With r2SCAN+SOC, we obtain for Nb₄ZnC₂S (space group P-6m2, #187) an average volume per atom of 14.1 A^3/atom.